1. Zr3S2Se4 in P-3m1, As substituting for S, 1 in 8: r2SCAN (remark: doubtful) net spin moment of the cell 0.309 μB, largest spin moment on one atom 0.059 μB
2. LaY2LuO6 in P3m1, Mg substituting for Lu, 1 in 4: vdW-DF (remark: doubtful) net spin moment of the cell 0.000 μB, largest spin moment on one atom 0.000 μB
3. BeZnSe2 in R3m, neutral H interstitial, 28-atom cell: r2SCAN net spin moment of the cell 1 μB, largest spin moment on one atom 0.256 μB
4. Gd$_4$O$_4$Se$_4$Ti in C2/m, Cl-for-Se substitution (6-fold site), with 12.5% chlorine: r2SCAN (remark: doubtful) net spin moment of the cell 56.33 μB, largest spin moment on one atom 6.847 μB
5. Zn2PI in R3m, Ge substituting for P, 1 in 7: PBEsol (remark: doubtful: the moment doesn't fit the electron count, so bands are partly filled on this k-mesh) net spin moment of the cell 0.546 μB, largest spin moment on one atom 0.042 μB
6. SSeW in P$\bar{6}$m2, vanadium-for-W substitution (next to 6 Se), site fraction 1/12: PBE+D3(BJ) (remark: doubtful) net spin moment of the cell 0.360 μB, largest spin moment on one atom 0.147 μB
7. rhombohedral BiFeO$_3$, Pb-for-Bi substitution, site fraction 1/6: PBEsol net spin moment of the cell 1.003 μB, largest spin moment on one atom 3.591 μB
8. AlGaInO$_6$Sc in R3, neutral missing Ga atom, 40-atom host supercell: PBEsol net spin moment of the cell 2.999 μB, largest spin moment on one atom 0.415 μB
9. Al$_5$N$_6$Y in P3m1, Ge-for-Al substitution (site 2 of 5), site fraction 1/15: PBEsol net spin moment of the cell 0.920 μB, largest spin moment on one atom 0.149 μB
10. S$_3$SeW$_2$ in P$\bar{6}$m2, Cl-for-Se substitution, with 25% chlorine: LDA (remark: doubtful) net spin moment of the cell 0.001 μB, largest spin moment on one atom 0.001 μB
11. MgB2TiO6 in R-3, Sc substituting for Ti, 1 in 4: PBEsol net spin moment of the cell 0.974 μB, largest spin moment on one atom 0.057 μB
12. CuAu-ordered AlGaN$_2$, Ge-for-N substitution, site fraction 1/16: WC net spin moment of the cell 0.978 μB, largest spin moment on one atom 0.146 μB
13. GaInO$_2$, Cd-for-In substitution in a sheet, with 11.1% cadmium: PBE (remark: doubtful: the moment doesn't fit the electron count, so bands are partly filled on this k-mesh) net spin moment of the cell 0.500 μB, largest spin moment on one atom 0.116 μB
14. O$_2$Si in P1, B-for-Si substitution (site 4 of 4), site fraction 1/8: PBEsol+D3(BJ) net spin moment of the cell 1 μB, largest spin moment on one atom 0.456 μB
15. MgO$_2$Zn in P3m1, Cu-for-Zn substitution (site 1 of 2), site fraction 1/8: PBE+D3(BJ) net spin moment of the cell 1 μB, largest spin moment on one atom 0.559 μB
16. Al$_2$As$_2$Ga$_2$PSb in Fmm2, neutral missing Ga atom, 32-atom host supercell: r2SCAN (remark: doubtful: the moment doesn't fit the electron count, so bands are partly filled on this k-mesh) net spin moment of the cell 0.525 μB, largest spin moment on one atom 0.109 μB
17. O$_4$SiSn in P2$_1$, N-for-O substitution (site 7 of 8), site fraction 1/16: PBE net spin moment of the cell 1 μB, largest spin moment on one atom 0.545 μB
18. Hg3S2Te in P3m1, Mn substituting for Hg (next to 3 S and 1 Te), 1 in 12: PBEsol (remark: doubtful: the moment doesn't fit the electron count, so bands are partly filled on this k-mesh) net spin moment of the cell 4.889 μB, largest spin moment on one atom 4.539 μB
19. Na$_2$NbO$_6$Ta in R3, neutral missing Nb atom, 40-atom host supercell: PBE net spin moment of the cell 5 μB, largest spin moment on one atom 0.710 μB
20. Mg3Cd3SeTe5 in P3m1, In substituting for Cd (site 2 of 3), 11.1% In: PBEsol (remark: doubtful) net spin moment of the cell 0.331 μB, largest spin moment on one atom 0.051 μB
21. NaS in Cmcm, Ca-for-Na substitution (site 2 of 2), doped with 25% calcium and biaxially strained by +1.5% in the (11$\bar{2}$0) plane: PBEsol net spin moment of the cell 0.986 μB, largest spin moment on one atom 0.261 μB
22. Ge$_5$N$_8$Si in Pm, neutral missing Ge atom (site 4 of 5), 28-atom host supercell: r2SCAN net spin moment of the cell 4 μB, largest spin moment on one atom 0.871 μB
23. NbO$_4$Y in P2/c, neutral missing Y atom, 24-atom host supercell: r2SCAN net spin moment of the cell 3 μB, largest spin moment on one atom 0.465 μB
24. Li$_2$NbO$_6$Ta in R3, neutral missing Nb atom, 40-atom host supercell: LDA net spin moment of the cell 5 μB, largest spin moment on one atom 0.927 μB